DFT results

Task: estimate the PET-MAD-S 1.6 (machine-learned potential) result for Cd substituting for Cu in CuF3 (R-3c) (1 in 8).
Answer: ΔE_sub -1.3 eV

Q: What does r2SCAN give for Pd incorporated on the vanadium sublattice in trirutile WV2O6 (substituted fraction x = 1/8)?
A: The electronic density of states near the Fermi level (within about 0.4 eV) is 0.330 states/eV per atom, the spin polarization near E_F is 92.51 %, the total spin magnetic moment of the cell is 11 Bohr magnetons and the highest spin magnetic moment among all atomic sites is 1.542 Bohr magnetons.